Simulation summary

Formula  Symmetry  Case  Method  Remark  Result
(110) intermetallic Pt3Ni7 surface  Pmm2  d_slab = 6.3 Å  DFT (r2SCAN)  -  density of states within about 0.2 eV of the Fermi level 0.906 states/eV per atom; spin polarisation near the Fermi level -69.96 %; largest spin moment on one atom 1.101 μB
intermetallic Pd7Ni5  -  (100) film, roughly 11 Å in thickness, outermost Ni sites occupied by Au  hybrid DFT (HSE06)  doubtful: the cells may be in different spin or electronic states, so their differences needn't come from the stated change  density of states within about 0.2 eV of the Fermi level 0.321 states/eV per atom; spin polarisation near the Fermi level -26.64 %; largest spin moment on one atom 1.429 μB
intermetallic SrNi4Sn2  -  (101) film, ~8 Å thick  hybrid DFT (HSE06)  -  density of states within about 0.2 eV of the Fermi level 0.397 states/eV per atom
Ti4SnN2O  P-6m2  -  DFT (r2SCAN)  -  density of states within about 0.2 eV of the Fermi level 0.525 states/eV per atom
(100) intermetallic La2AgGa2 surface  P4/mbm  d_slab = 14.2 Å  DFT (LDA)  -  density of states within about 0.2 eV of the Fermi level 1.034 states/eV per atom
(110) intermetallic TiW surface  Cmme  d_slab = 3.9 Å  DFT (PBEsol)  -  density of states within about 0.2 eV of the Fermi level 1.806 states/eV per atom
Zr3Al2O  P4132  (001) surface, 7.3 Å film  r2SCAN+rVV10  -  density of states within about 0.2 eV of the Fermi level 0.624 states/eV per atom
Sc5In2Al  I4/mmm  (100) surface, 6.7 Å film  DFT (LDA)  -  density of states within about 0.2 eV of the Fermi level 1.461 states/eV per atom
scandium zirconium nitride (Sc2Zr3N4)  P-3m1  (10-10)-oriented surface, d_slab = 5.6 Å  DFT (PBEsol)  -  density of states within about 0.2 eV of the Fermi level 0.733 states/eV per atom
cobalt aluminum silicide (Co4Al5Si)  C2/m  (010)-oriented surface, d_slab = 7.9 Å  DFT (PBEsol)  -  density of states within about 0.2 eV of the Fermi level 0.705 states/eV per atom
intermetallic WPd3  Pmmn  -  rev-vdW-DF2  -  density of states within about 0.2 eV of the Fermi level 0.640 states/eV per atom
(100) intermetallic AuGa surface  Pnma  d_slab = 9.1 Å  PBEsol+D3  doubtful  density of states within about 0.2 eV of the Fermi level 0.338 states/eV per atom
CoSn8  P-62m  -  vdW-DF3-opt1  -  density of states within about 0.2 eV of the Fermi level 0.537 states/eV per atom
FeCo2Pt  I-4m2  (100) surface, 5.4 Å film  HISS  -  density of states within about 0.2 eV of the Fermi level 0.252 states/eV per atom; spin polarisation near the Fermi level -6.11 %; largest spin moment on one atom 3.541 μB
TaW2S3Se3  Cm  sheet, 2 ML  DFT (r2SCAN)  -  density of states within about 0.2 eV of the Fermi level 0.318 states/eV per atom
(001) intermetallic MgAu6Zn5 surface  Immm  d_slab = 13.1 Å  HISS  -  density of states within about 0.2 eV of the Fermi level 0.225 states/eV per atom
(11-20) intermetallic PtNi2Cu3 surface  P3m1  d_slab = 5.2 Å  HISS  -  density of states within about 0.2 eV of the Fermi level 0.201 states/eV per atom; spin polarisation near the Fermi level -10.79 %; largest spin moment on one atom 1.003 μB
(110) intermetallic MgTaPt2 surface  P4/mmm  d_slab = 6.1 Å  HISS+SOC  doubtful  density of states within about 0.2 eV of the Fermi level 0.370 states/eV per atom
calcium zinc platinum germanide (CaZnPtGe2)  I-4m2  -  r2SCAN+SOC  -  density of states within about 0.2 eV of the Fermi level 0.315 states/eV per atom
calcium iridium aluminum silicide (Ca3IrAl3Si2)  -  (10-10) film, thickness ≈ 12 Å, indices referred to the ordered cell, Sr substituted for the outermost Ca  DFT (r2SCAN)  -  density of states within about 0.2 eV of the Fermi level 0.571 states/eV per atom
(100) intermetallic Y2Ni2Cu3 surface  C2/m  d_slab = 8.8 Å  DFT (r2SCAN)  -  density of states within about 0.2 eV of the Fermi level 0.551 states/eV per atom
Eu  P63/mmc  -  DFT (PBEsol)  doubtful  density of states within about 0.2 eV of the Fermi level 1.901 states/eV per atom
LaY3Ag2  P4/mmm  (110) surface, 10.1 Å film  DFT (r2SCAN)  -  density of states within about 0.2 eV of the Fermi level 1.054 states/eV per atom
(111) L12 YPd3 surface  -  d_slab = 9.4 Å  hybrid DFT (HSE06)  -  density of states within about 0.2 eV of the Fermi level 0.270 states/eV per atom
RhPt2Bi4  -  (001) film, about 12 Å thick (on the ordered crystal's own axes)  DFT (r2SCAN)  -  density of states within about 0.2 eV of the Fermi level 0.573 states/eV per atom
tantalum aluminum silicide (Ta4AlSi)  I422  (100)-oriented surface, d_slab = 6.2 Å  HSE12s  -  density of states within about 0.2 eV of the Fermi level 0.958 states/eV per atom
(100) CaRhGeSi2 surface  I4mm  d_slab = 8.3 Å  DFT (r2SCAN)  doubtful  density of states within about 0.2 eV of the Fermi level 0.475 states/eV per atom
NbIr5Ga4  P4/mmm  (110) surface, 6.2 Å film  DFT (r2SCAN)  doubtful  density of states within about 0.2 eV of the Fermi level 0.651 states/eV per atom
intermetallic Ni5Sn  Cmmm  -  DFT (r2SCAN)  -  density of states within about 0.2 eV of the Fermi level 0.985 states/eV per atom; spin polarisation near the Fermi level -59.97 %; largest spin moment on one atom 0.472 μB
(10-11) intermetallic RhPt4 surface  R-3m  d_slab = 9.5 Å  hybrid DFT (HSE06)  -  density of states within about 0.2 eV of the Fermi level 1.139 states/eV per atom
(11-20) intermetallic CoCuSnBi surface  P3m1  d_slab = 6.1 Å  DFT (LDA)  -  density of states within about 0.2 eV of the Fermi level 0.874 states/eV per atom
intermetallic LaHfRh2  P4/mmm  -  TM  -  density of states within about 0.2 eV of the Fermi level 0.837 states/eV per atom; mean Fermi velocity 3.179 10⁵ m/s